| Formula | Space group | Case | Theory | Result |
|---|---|---|---|---|
| monoclinic Au4Cu3Zn | C2/m | - | BEEF-vdW | density of states within about 0.4 eV of the Fermi level 0.294 states/eV per atom |
| tetragonal ordered W0.5Mo0.5Rh | I4/mmm | neutral Rh vacancy (V(Rh)), 32-atom cell | PBEsol | density of states within about 0.4 eV of the Fermi level 0.679 states/eV per atom |
| SnSi3 | Pm | neutral Si vacancy (site 9 of 9), 24-atom cell | r2SCAN | density of states within about 0.4 eV of the Fermi level 0.158 states/eV per atom |
| Co2AgCu4 | R3m | Fe substituting for Co (site 1 of 2), 25% Fe | r2SCAN | density of states within about 0.4 eV of the Fermi level 0.497 states/eV per atom; spin polarisation near the Fermi level -45.10 %; net spin moment of the cell 8.647 μB; largest spin moment on one atom 2.985 μB |
| Ba2TiTaO6 | Fm-3m | Mo substituting for Ta, 1 in 4 | HSE06 | density of states within about 0.4 eV of the Fermi level 0.077 states/eV per atom; largest spin moment on one atom 1.798 μB |
| orthorhombic Ag12AuSn3 | Amm2 | neutral Sn antisite on the Ag site (Sn(Ag)) (site 6 of 7), 32-atom cell | LDA | density of states within about 0.4 eV of the Fermi level 0.279 states/eV per atom |
| Zr6TeSe5 | P-62m | - | PBEsol | density of states within about 0.4 eV of the Fermi level 0.387 states/eV per atom; shear modulus (Hill average) 75.90 GPa; Young's modulus (Hill average) 189.3 GPa; highest zone-centre vibration of the computed cell 237.3 cm⁻¹; energy of mixing from ZrTe and ZrSe in the P63/mmc structure 22.98 meV/atom; Poisson's ratio (Hill average) 0.247 |
| orthorhombic Al3TaTi2 | Cmmm | neutral Al vacancy (V(Al)) (next to 4 Al, 4 Ta and 4 Ti), 36-atom cell | optPBE-vdW | density of states within about 0.4 eV of the Fermi level 0.721 states/eV per atom |
| tetragonal AgAu5Si | P4/mmm | neutral Si vacancy (V(Si)), 28-atom cell | HSE06 | density of states within about 0.4 eV of the Fermi level 0.238 states/eV per atom |
| monoclinic Al6TiW | C2/m | neutral N in an interstitial position (N(i)), 24-atom cell | LAK | density of states within about 0.4 eV of the Fermi level 0.286 states/eV per atom |
| CaYCu2Ge2 | P-3m1 | - | PBEsol | density of states within about 0.4 eV of the Fermi level 0.499 states/eV per atom |
| Sc8C2O | C2/m | neutral C vacancy, 33-atom cell | PBEsol | density of states within about 0.4 eV of the Fermi level 1.146 states/eV per atom |